Ta2Se (P4/nmm), -2.4% uniaxial strain along [110], other dimensions held | DFT (PBEsol) | density of electronic states g(E) within roughly 0.2 eV on either side of the Fermi level 0.678 states/eV per atom
strontium zinc oxysulfide (SrZnOS) (P6₃mc) | DFT (PBEsol) | theoretical VBM–CBM gap 2.51 eV
intermetallic MoPt₂ (Immm), (100) in-plane biaxial strain of +1.6%, no out-of-plane cell relaxation | MEAM (force field) (remark: without LO-TO splitting) | highest-frequency Γ mode without LO–TO splitting 169 cm^-1
beryllium indium aluminum selenide (BeInAlSe₄) (I4̄) | DFT (PBEsol) | volume per atom 23.6 A^3/atom
hafnium tantalum nitride (HfTaN₂) (P3̄m1) | DFT (PBEsol) | c13 165.6 GPa | c33 694.0 GPa | c44 204.4 GPa | νH 0.222 | polycrystalline longitudinal elastic wave velocity vl 6.362 km/s | transverse wave speed cT in a polycrystalline solid 3.804 km/s
Al4N2PAs (Pm) | DFT (PBEsol) | density of electronic states g(E) within roughly 0.2 eV on either side of the Fermi level 0.091 states/eV per atom
intermetallic MgYZn₂Al (I4̄m2) | DFT (PBEsol) | bulk modulus 73 GPa
lead cadmium zinc selenide (PbCd₂ZnSe₄) (Pm), -1.2% (001) biaxial strain | hybrid DFT (HSE06) | longest Zn–neighbour distance in the first coordination sphere 2.567 Å | lattice strain perpendicular to the (001) planes 0.782 %
H1 Li3 Te1 (Pm3̄m) | HSE12 | theoretical minimum vertical band gap 4.832 eV
cesium gallium fluoride (Cs₂GaF₅) (P4/mmm) | DFT (PBEsol) | theoretical minimum vertical band gap 5.827 eV
Ti2NbSn (Ama2) | AM05 | density of electronic states g(E) within roughly 0.2 eV on either side of the Fermi level 1.605 states/eV per atom
sodium cesium niobium oxide (Na₂CsNbO₄) (I4̄2m), (001) in-plane biaxial strain of -3%, no out-of-plane cell relaxation | vdW-DF3-opt2 | energy difference ΔE with respect to the unstrained lattice 13.35 meV/atom | mean in-plane stress (negative in compression) -4.170 GPa
Be1 C1 N2 (I4̄m2), uniaxial [001] strain of +2% | DFT (r2SCAN) | mean lateral strain ε_lat -0.629 %
Cd4 P2 Rb1 Sb1 (R3̄m) | DFT (r2SCAN) (remark: doubtful: the gap is so narrow that the bands may be crossed or inverted) | theoretical minimum vertical band gap 0.092 eV
lanthanum yttrium oxide (LaYO₃) (P3m1), -2.25% (0001) biaxial strain | PET-OMat-S (machine-learned potential) | direction-averaged lattice contribution to the thermal conductivity at 300 K 4.156 W/(m·K) | lattice thermal conductivity κ⊥ (normal to c) at 300 K 4.158 W/(m·K) | c-axis lattice thermal conductivity at 300 K 4.153 W/(m·K) | average κL at 300 K (isotopically pure) 4.157 W/(m·K)
C1 Si3 (P3̄m1), uniaxial [112̄0] strain of +2% | MEAM (force field) | minimum optical phonon frequency ω_min at the Γ point (imaginary modes negative) -53.68 cm^-1
Ge1 Mg6 O8 (Fm3̄m), -4.5% (001) biaxial strain | DFT (r2SCAN) | volume per atom 9.2 A^3/atom
La3As2S (P-3m1) | DFT (r2SCAN) | ρ0 × λ (∥ c) 27.53 10⁻¹⁶ Ω m²
gallium bismuth chloride (GaBiCl₆) (P312) | rVV10 | me* 0.80 m0
intermetallic Nb₂V₃Al (R3̄m) | DFT (PBEsol) | c33 334.5 GPa | c44 83.09 GPa | ħω_p (directional average) 3.996 eV | Drude ħω_p (ab-plane component) 4.006 eV | ωp ∥ c 3.976 eV | direction-averaged resistivity scaling figure of merit (ρ0λ) 9.782 10⁻¹⁶ Ω m²
CrB-type nickel monoboride | TM | density of electronic states g(E) within roughly 0.2 eV on either side of the Fermi level 0.280 states/eV per atom | average electron speed at the Fermi level 4.655 10⁵ m/s
Cl1 F5 Sn2 (I4mm) | SCAN0 | theoretical VBM–CBM gap 5.10 eV
ruthenium aluminum germanide (Ru₂Al₂Ge) (P3̄m1), lattice parameters set to Co₂Al₂Ge values | hybrid DFT (HSE06) | minimum optical phonon frequency ω_min at the Γ point (imaginary modes negative) 101.7 cm^-1
intermetallic ZrZnCuIn (F4̄3m) | hybrid DFT (HSE06) | theoretical VBM–CBM gap 0.00 eV
K1 Na2 O4 P1 (I4̄2m) | DFT (r2SCAN) | theoretical minimum vertical band gap 5.319 eV
Na2Mg2Si2O7 (P-31m) | DFT (PBEsol) | me* 0.42 m0
GeSi7C2 (R3m) | DFT (PBEsol) | length of lattice vector a 3.543 Å | c lattice constant 44.69 Å | calculated density 3.007 g/cm3 | nearest-neighbor distance averaged over all atoms 2.118 Å | shortest Si nearest-neighbour distance 1.892 Å | longest Si–neighbour distance in the first coordination sphere 2.341 Å
intermetallic Sc₃Pd₂Ag (P4/mmm) | hybrid DFT (HSE06) | density of electronic states g(E) within roughly 0.2 eV on either side of the Fermi level 0.513 states/eV per atom
strontium lutetium silver sulfide (SrLuAgS₃) (Cmcm) | hybrid DFT (HSE06) | direction-averaged hole mass mh (harmonic mean) 0.584 m0 | largest normal-mode wavenumber at the simulation cell's Brillouin-zone center 302.0 cm^-1
NiPtAl2 (P4/mmm), on the lattice of RuPtAl2 | optB88-vdW (remark: without LO-TO splitting) | highest-frequency Γ mode without LO–TO splitting 298 cm^-1
lanthanum copper manganese germanide (LaCuMnGe₂) (I4̄m2) | DFT (r2SCAN) | density of electronic states g(E) within roughly 0.2 eV on either side of the Fermi level 0.385 states/eV per atom | spin polarization P close to the Fermi level -33.90 % | maximum local spin moment 3.845 μ_B
Cd2 Hg1 S1 Se3 Zn1 (Cm) | DFT (r2SCAN) | me* 0.08 m0